Computed values

Compound	Space group	Case	Functional	Remark	Result
wolframite WNiO4	-	+3% biaxial strain in the (100) plane, other dimensions held	PBEsol+DMFT	not the ground state	long-time d-shell moment in the paramagnet (maximum over sites) 1.880 μ_B; highest instantaneous on-site magnetic moment of the d electrons 1.915 μ_B
Ta2BeCo3 intermetallic	#166	-	PBEsol+DMFT	-	long-time d-shell moment in the paramagnet (maximum over sites) 0.136 μ_B; highest instantaneous on-site magnetic moment of the d electrons 1.444 μ_B; quasiparticle mass renormalization 1.218
Mn2Fe3 intermetallic	#69	at 3 GPa	PBEsol+DMFT	-	long-time d-shell moment in the paramagnet (maximum over sites) 1.610 μ_B; highest instantaneous on-site magnetic moment of the d electrons 2.265 μ_B
TiTaCu	P4/nmm	-	PBEsol+DMFT	-	long-time d-shell moment in the paramagnet (maximum over sites) 0.149 μ_B; highest instantaneous on-site magnetic moment of the d electrons 1.641 μ_B; quasiparticle mass renormalization 1.088